DFT results

BaCd2Cr4O16Sr (space group P-4m2) by HSE06 (remark: doubtful: the cell and its end members may not have kept one structure) → energy of mixing from SrCdCr2O8 and BaCdCr2O8 in the I-4m2 structure 3.592 meV/atom